RbPt₂S₃ (R3̄m) by r²SCAN => quadrupole coupling size (S) 10.7 MHz, highest NQR line (S) 5.49 MHz
Cs₃Mo₂I₉ (P6₃/mmc) by HSE => sizes of the largest moments within atomic spheres (Mo) 2.35 μB
Co5Ga4Al (P4/mmm) by r²SCAN => log moment slope with log volume 2.89, hydrostatic bulk modulus 183 GPa
MgZrPdAu (F4̄3m) by r²SCAN => reflectance (450 nm) 39 %, reflectance (550 nm) 43 %, reflectance (633 nm) 48 %, reflectance (650 nm) 50 %
Ag₂Zn₃ (C2/m) by r²SCAN => volume 15 Å³/atom
Ra₂CuScO₄ (P4/mmm) by r²SCAN => electrons per atom (filled shells, Cu 3d) 9.5, band centre from the valence band top (filled shells, Cu 3d) -1.73 eV, electrons per atom (filled shells, Sc 3d) 1.3, band centre from the valence band top (filled shells, Sc 3d) -2.71 eV, electrons per atom (filled shells, O 2p) 5.2, band centre from the valence band top (filled shells, O 2p) -2.26 eV
BiFe₂ScO₆ (R3) by HSE => calculated band gap 3.0 eV
MnPd₁₅Zn₄ (P4/mmm) by r²SCAN => calculated band gap 0.0 eV
SrMg₆Ag₂ (P4/mmm) by r²SCAN => mean Bader basin volume (Sr) 21.4 Å³, mean Bader basin volume (Mg) 18.0 Å³, mean Bader basin volume (Ag) 42.8 Å³
Mg₄Pd₂In₅ (P2/m) by r²SCAN => interband ε2 (0.5 eV) 138, interband ε2 (0.75 eV) 91, interband ε2 (1 eV) 67, interband ε2 (1.25 eV) 41, interband ε2 (1.5 eV) 32, interband ε2 (2 eV) 18
Y₈In (I4/mmm) by r²SCAN => resistivity times mean free path along worst axis 42.6 ×10⁻¹⁶ Ω m²
Cu₃AsSe₂S₂ (Fmm2) by r²SCAN => states at the Fermi level per eV per atom of its element (Cu 3d) 0.13, states at the Fermi level per eV per atom of its element (As 4s) 0.072, states at the Fermi level per eV per atom of its element (As 4p) 0.014, states at the Fermi level per eV per atom of its element (Se 4p) 0.19, states at the Fermi level per eV per atom of its element (S 3p) 0.15